First-principles data

r2SCAN+rVV10 with PBEsol's Born charges and ε∞ gives Al-substituted rutile TiO2 (8-f.u. supercell, 2 Al_Ti, 1 oxygen vacancy) (single-domain epitaxial (110) film at 0 K, biaxial strain of -2%, fixed cell, most stable of the arrangements tested, Cm phase, ideal rutile frame with a ≤ b) (remark: this method missed its lab check; undoped rutile TiO2 comes out much too soft) an average static permittivity ⟨εs⟩ of 26.6, a static dielectric constant εs normal to the film plane of 23.7, a total (electronic + ionic) dielectric constant along a of 22.0, a static permittivity εb of 22.0 and a total (ionic + electronic) dielectric constant in the c direction of 36.0.
DFT-HSE06 predicts that monoclinic (P21/c) Hf0.5Zr0.5O2 with Eu on 6.25% of the cation sites and compensating vacancies on 1.56% of the O sites (stress-free, one quasi-random Hf15Zr15Eu2O63 cell) has an orientationally averaged static dielectric constant, clamped cell of 18.1, a lowest principal static dielectric constant at constant strain of 15.4, a middle principal static relative permittivity at fixed strain of 18.7 and a highest principal static relative permittivity at constant strain of 20.2.
DFT-PBEsol predicts that rutile TiO2 with 6 Ti replaced by Zr in a supercell of 8 formula units (one quasirandom arrangement, zero-stress geometry, space group Cm (No. 8), ideal rutile axis convention a ≤ b, one domain, strain clamped, 0 K) (remark: the same calculation in r2SCAN+rVV10 missed its lab check; the cell is polar, so this may be a frozen ferroelectric's response; undoped rutile TiO2 comes out much too soft) has an average static permittivity ⟨εs⟩ of 50.2, a total (electronic + ionic) dielectric constant along a of 51.4, a static permittivity εb of 51.4 and a total (ionic + electronic) dielectric constant in the c direction of 47.7.
DFT-PBEsol gives m-Hf0.5Zr0.5O2 (space group P21/c) with substitutional Y at 3.12% and Sc at 3.12% of cation sites plus charge-compensating vacancies at 1.56% of O sites (unstressed, disorder represented by a single Hf15Zr15YScO63 quasirandom cell) an orientationally averaged static dielectric constant, clamped cell of 19.1, a lowest principal static dielectric constant at constant strain of 16.0, a middle principal static relative permittivity at fixed strain of 19.9 and a highest principal static relative permittivity at constant strain of 21.6.
DFT (LDA) predicts that the polar Pca2₁ phase of ZrO2 with 6.25 cat.% In and compensating vacancies on 1.56% of O sites ((001)-oriented film at +2% biaxial strain, single Zr30In2O63 special quasirandom structure) (remark: not checked against measurements) has an orientationally averaged static dielectric constant, clamped cell of 26.2, a static dielectric constant perpendicular to the film plane at constant strain of 27.5, a direction-averaged optical permittivity of 5.44, a static dielectric constant along the long a axis at fixed strain of 22.1, a static dielectric tensor component ε22 at constant strain of 29.0 and a κ along the polar axis c (static, fixed strain) of 27.5.
DFT (LDA) predicts that Hf-doped CaTiO3 perovskite (4 Hf replacing Ti per 8 f.u.) (one stress-free quasi-random supercell, space group: P1, pseudocubic axes: a ≤ b ≤ c, single domain, temperature: 0 K, strain: fixed) (remark: the same calculation in r2SCAN+rVV10 missed its lab check; the cell is polar, so this may be a frozen ferroelectric's response; r2SCAN+rVV10 overestimates undoped CaTiO3's permittivity) has an average static permittivity ⟨εs⟩ of 46.5, a total (electronic + ionic) dielectric constant along a of 55.4, a static permittivity εb of 46.4 and a total (ionic + electronic) dielectric constant in the c direction of 37.7.
DFT (LDA) predicts that the polar Pca2₁ phase of ZrO2 with 6.25 cat.% La and compensating vacancies on 1.56% of O sites ((001)-oriented film at 0% biaxial strain, single Zr30La2O63 special quasirandom structure) (remark: not checked against measurements) has an orientationally averaged static dielectric constant, clamped cell of 25.8, a static dielectric constant perpendicular to the film plane at constant strain of 28.1, a direction-averaged optical permittivity of 5.45, a static dielectric constant along the long a axis at fixed strain of 22.0, a static dielectric tensor component ε22 at constant strain of 27.1 and a κ along the polar axis c (static, fixed strain) of 28.1.
DFT (LDA) predicts that O-deficient, Sc-doped monoclinic Hf0.5Zr0.5O2 (P21/c), 12.5% of cation sites holding Sc and 3.12% of O sites empty for charge neutrality (+2% biaxial strain relative to the polar phase's (111) plane, lowest-energy orientation for this phase, one Hf14Zr14Sc4O62 SQS cell) (remark: not checked against measurements) has an orientationally averaged static dielectric constant, clamped cell of 19.2, an out-of-plane static permittivity at fixed strain, long axis about 55° and twofold axis about 55° from the film normal, with the normal inside the obtuse monoclinic angle of 20.1, a direction-averaged optical permittivity of 5.21, a lowest principal static dielectric constant at constant strain of 17.0, a middle principal static relative permittivity at fixed strain of 20.2 and a highest principal static relative permittivity at constant strain of 20.4.
DFT-HSE06 gives tetragonal (P42/nmc) HfO2 with Ce on 12.5% of the cation sites, the dopants occupying adjacent cation planes in turn, normal to the c axis of the polar phase (variable-cell relaxation to zero stress, Hf28Ce4O64 supercell) (remark: the same calculation in r2SCAN+rVV10 missed its lab check; the tetragonal cell is distorted, and is tetragonal only on average) an orientationally averaged static dielectric constant, clamped cell of 30.7, a lowest principal static dielectric constant at constant strain of 26.2, a middle principal static relative permittivity at fixed strain of 30.6 and a highest principal static relative permittivity at constant strain of 35.3.
DFT (LDA) gives P42/nmc Hf0.5Zr0.5O2 containing 6.25 cation% La, 3.12 cation% Ti and compensating vacancies on 1.56% of O sites (unstressed, disorder represented by a single Zr15Hf14La2TiO63 quasirandom cell) (remark: the same calculation in r2SCAN+rVV10 missed its lab check; the tetragonal cell is distorted, and is tetragonal only on average) an orientationally averaged static dielectric constant, clamped cell of 36.1, a lowest principal static dielectric constant at constant strain of 23.1, a middle principal static relative permittivity at fixed strain of 40.4 and a highest principal static relative permittivity at constant strain of 44.8.
r2SCAN+rVV10 with PBEsol's Born charges and ε∞ predicts that SrHfO3 (perovskite) (+1% biaxial strain in the (001) film plane, Pnma symmetry, pseudocubic axes a ≤ b, one domain, cell shape and volume fixed, 0 K) (remark: not checked against measurements) has an average static permittivity ⟨εs⟩ of 29.6, a static dielectric constant εs normal to the film plane of 26.7, a total (electronic + ionic) dielectric constant along a of 31.0, a static permittivity εb of 31.0 and a total (ionic + electronic) dielectric constant in the c direction of 26.7.
DFT-PBEsol gives polar orthorhombic (Pca21) ZrO2 with Sc on 12.5% of the cation sites and F on 6.25% of the anion sites (unstressed, disorder represented by a single Zr28Sc4O60F4 quasirandom cell) an orientationally averaged static dielectric constant, clamped cell of 24.6, a static dielectric constant along the long a axis at fixed strain of 21.4, a static dielectric tensor component ε22 at constant strain of 25.9 and a κ along the polar axis c (static, fixed strain) of 26.4.
DFT-PBEsol predicts that Al-substituted rutile TiO2 (12-f.u. supercell, 2 Al_Ti, 1 oxygen vacancy) (one quasi-random cell, stress-free, space group P1, the ideal rutile cell's axes a ≤ b, single domain at 0 K and fixed strain) (remark: the same calculation in r2SCAN+rVV10 missed its lab check; the cell is polar, so this may be a frozen ferroelectric's response; undoped rutile TiO2 comes out much too soft) has an average static permittivity ⟨εs⟩ of 183, a total (electronic + ionic) dielectric constant along a of 167, a static permittivity εb of 171 and a total (ionic + electronic) dielectric constant in the c direction of 209.
r2SCAN+rVV10 gives Cr-doped, O-deficient tetragonal ZrO2 (P42/nmc) with Cr on 6.25% of cation sites and compensating vacancies on 1.56% of O sites (unstressed, disorder represented by a single Zr30Cr2O63 quasirandom cell) (remark: this method missed its lab check) an orientationally averaged static dielectric constant, clamped cell of 48.8, a lowest principal static dielectric constant at constant strain of 18.8, a middle principal static relative permittivity at fixed strain of 63.4 and a highest principal static relative permittivity at constant strain of 64.2.
DFT-PBEsol gives m-phase Hf0.5Zr0.5O2 (P21/c) with a silicon content of 6.25% of all cations (-1% biaxial strain relative to the polar phase's (111) plane, lowest-energy orientation for this phase, one Hf15Zr15Si2O64 SQS cell) (remark: not checked against measurements; the monoclinic phase is strongly distorted) an orientationally averaged static dielectric constant, clamped cell of 23.7, an εzz(0) at fixed strain, z along the film normal, long axis ≈55° and twofold axis ≈55° from z, z within its acute angle of 21.4, a direction-averaged optical permittivity of 5.04, a lowest principal static dielectric constant at constant strain of 16.9, a middle principal static relative permittivity at fixed strain of 23.3 and a highest principal static relative permittivity at constant strain of 31.0.
DFT (LDA) gives tetragonal (P42/nmc) Hf0.5Zr0.5O2 with Y on 6.25% of the cation sites, Ti on 3.12% of the cation sites and compensating vacancies on 1.56% of the O sites (stress-free, one quasi-random Zr15Hf14Y2TiO63 cell) (remark: the same calculation in r2SCAN+rVV10 missed its lab check) an orientationally averaged static dielectric constant, clamped cell of 35.1, a lowest principal static dielectric constant at constant strain of 23.2, a middle principal static relative permittivity at fixed strain of 40.9 and a highest principal static relative permittivity at constant strain of 41.2.